The (110) surface of VO2 (Cmcm) (4.7 Å film) was studied in PBEsol, where its magnetization M equals 0.33 μ_B/atom.

CsGaBr4 (Pnma) was studied in AM05, where its computed E_gap equals 3.35 eV.

Within HSE06, Ta8Nb (I4/mmm) is found to have a density of states within about 0.2 eV of the Fermi energy of 1.108 states/eV per atom.

Within r2SCAN, a neutral In-site vacancy (12-fold site) in Y5RuIn4 (P4/mmm) (vs. pure elements, 40 atoms/cell) is found to have a ΔE_f of 1.69 eV.

Within r2SCAN+rVV10, SnSi2N4 (Pm) is found to have a computed E_gap of 2.63 eV.

Within r2SCAN+rVV10+SOC, a neutral Zr-site vacancy (next to 6 Mg and 6 Zr) in Mg4Zr5 (I4/mmm) (Zr-rich limit, 27-atom supercell) (remark: doubtful: it includes the strain energy of another functional's geometry) is found to have a ΔE_f of 1.81 eV.

The (001) surface of TaNb2W8 (C2/m) (13.7 Å film) was studied in HSE06, where its computed E_gap equals 0.00 eV.

Ni on the Pd site (4-fold site) in La2Pd3CuAl4 (P-4m2) (on 1 of 12 sublattice sites) was studied in AM05 (remark: doubtful: it includes the strain energy of another functional's geometry), where its energy of substitution equals 0.83 eV.

Within r2SCAN+rVV10, MoOI2Cl2 (P1) is found to have a crystallographic density D_x of 4.531 g/cc, a mean nearest-neighbour (NN) spacing of 2.243 Å, a ⟨d_NN⟩ for Cl of 2.316 Å and a ⟨d_NN⟩ for I of 2.687 Å.

Within PBEsol, a neutral W-site vacancy (site 1 of 3) in TaNbW6 (P4/mmm) (periodic cell with 32 atoms) is found to have a density of states within about 0.4 eV of the Fermi energy of 0.597 states/eV per atom.

A neutral Ga-site vacancy in YGa2AlN4 (Pmm2) (periodic cell with 32 atoms) was studied in HSE06, where its computed largest eigenvalue gap in the neighborhood of the Fermi level equals 1.425 eV, its computed HOMO-LUMO gap equals 1.425 eV, its total spin moment m_s of the cell equals 3 μ_B and its maximum local spin moment equals 0.684 μ_B.

Te on the S site in GaS (R-3m) (on 1 of 26 sublattice sites) was studied in HSE06+D3(BJ) (remark: doubtful: it includes the strain energy of another functional's geometry), where its energy of substitution equals 1.19 eV.

The (001) surface plane of MoPd12 (Im-3) (thickness t = 11.0 Å) was studied in HSE06, where its density of states within about 0.2 eV of the Fermi energy equals 0.450 states/eV per atom.

Within HSE06+D3(BJ), Sb on the Ti site in CdI2-type TiTe2 (on 1 of 9 sublattice sites) is found to have an energy of substitution of 3.00 eV.

N on the O site in K2LaO6I (Fm-3m) (4.17% N substitution) was studied in EV93, where its total spin moment m_s of the cell equals 1.004 μ_B and its maximum local spin moment equals 0.484 μ_B.

The (010) surface of Ba2SbSnP (P21/m) (6.9 Å film) was studied in HSEsol, where its computed lowest direct bandgap equals 1.246 eV.